Computed values

| compound | space group | case | method | remark | energy of substitution [eV] |
|---|---|---|---|---|---|
| Ba2Ir3AgSn4 | C222 | Bi substituting for Sn (site 1 of 3), 1 in 12 | r²SCAN+SOC | doubtful: it includes the strain energy of another functional's geometry | 0.6 |
| Ti3Sb | I4/mmm | Pb substituting for Sb, 1 in 9 | PET-OMat-S (machine-learned potential) | - | 1.1 |
| Ag2MgAsS4 | I-4, #82 | cadmium incorporated on the silver sublattice (Cd(Ag)) (site 2 of 2), 1/8 substitution | mBEEF | doubtful: it includes the strain energy of another functional's geometry | -1.3 |
| ordered In0.75Al0.25As | I-42m, #121 | tellurium incorporated on the arsenic sublattice (Te(As)), 1/16 substitution | SevenNet-l3i5 (machine-learned potential) | - | 0.2 |
| AuPt8 | I4/mmm, #139 | gallium incorporated on the platinum sublattice (Ga(Pt)) (next to 1 Au and 11 Pt), 1/24 substitution | BEEF-vdW | doubtful: it includes the strain energy of another functional's geometry | -1.6 |
| GeSiC | Cm | B substituting for C (site 1 of 2), 1 in 12 | hybrid DFT (HSE06) | - | -1.3 |
| Ga4V2Zr | I4/mmm, #139 | tantalum incorporated on the zirconium sublattice (Ta(Zr)), 1/4 substitution | rev-vdW-DF2 | doubtful: it includes the strain energy of another functional's geometry | 1.6 |
| TcNa2I6 | R-3, #148 | selenium incorporated on the iodine sublattice (Se(I)), 1/24 substitution | rVV10 | - | 0.7 |
| GaZn3Ca | I4mm, #107 | mercury incorporated on the gallium sublattice (Hg(Ga)), 1/5 substitution | PET-MAD-S 1.6 (machine-learned potential) | - | 0.4 |
| Ca2Au3InGa4 | P-4m2 | Al substituting for In, 1 in 4 | hybrid DFT (HSE06) | - | -0.2 |
| hexagonal tricobalt nitride | - | sulfur incorporated on the nitrogen sublattice (S(N)), 1/6 substitution | MACE-MPA-0 (machine-learned potential) | - | 0.4 |
| ordered YSc1.5In0.5N3 | C2, #5 | arsenic incorporated on the nitrogen sublattice (As(N)) (site 1 of 3), 1/18 substitution | DFT-PBEsol | - | 3.7 |
| TiBi2CaO6 | R3, #146 | hafnium incorporated on the bismuth sublattice (Hf(Bi)) (3-fold site), 1/6 substitution | DFT (LDA) | doubtful: it includes the strain energy of another functional's geometry | -4.9 |
| LaInAl | P31m | Sn substituting for In, 1 in 9 | DFT-PBEsol | - | -0.3 |
| CdHg4Te5 | I-4 | As substituting for Te (next to 4 Hg), 1 in 15 | r²SCAN+rVV10 | - | 0.9 |
| L12 Pt3In | Pm-3m | V substituting for In, 1 in 8 | PET-MAD-S 1.6 (machine-learned potential) | - | -0.5 |
| ordered In0.5Ga0.125Al0.375N | P3m1, #156 | boron incorporated on the aluminum sublattice (B(Al)) (site 3 of 3), 1/9 substitution | DFT-PBEsol | - | 3.1 |
| Ti4TaC5 | I4/m, #87 | fluorine incorporated on the carbon sublattice (F(C)) (next to 2 Ta and 4 Ti), 1/15 substitution | PET-MAD-S 1.6 (machine-learned potential) | - | -3.2 |
| ordered CuBS1.5Se0.5 | C2, #5 | palladium incorporated on the copper sublattice (Pd(Cu)), 1/8 substitution | optPBE-vdW | doubtful: it includes the strain energy of another functional's geometry | 0.9 |
| Mo2W2Ta3P7 | P3m1, #156 | manganese incorporated on the tungsten sublattice (Mn(W)) (site 1 of 2), 1/6 substitution | DFT-PBEsol | - | 0.3 |
| Ag2Ca3Ge4 | C2/m, #12 | antimony incorporated on the germanium sublattice (Sb(Ge)) (3-fold site), 1/12 substitution | hybrid DFT (HSE06) | - | -0.4 |
| SnTi3 | Pm-3m, #221 | gallium incorporated on the tin sublattice (Ga(Sn)), 1/8 substitution | DFT-PBEsol | - | -0.1 |
| ZnWNb6 | I4/mmm, #139 | gallium incorporated on the zinc sublattice (Ga(Zn)), 1/4 substitution | DFT-PBEsol | - | -0.7 |
| gallium(II) selenide | P-6m2, #187 | lead incorporated on the selenium sublattice (Pb(Se)) (site 2 of 2), 1/16 substitution | r²SCAN+rVV10 | doubtful | 2.9 |